When an intermediate of the gas-phase ligand exchange HfF4 + BCl3 → HfClF3 + BCl2F (singlet, with both the old and the new bonds) is calculated with ωB97X-D3(BJ), the separation of the boron and fluorine atoms between which the reaction forms a bond is 1.44 Å and the MBO of the B–F bond that forms in the reaction is 0.89.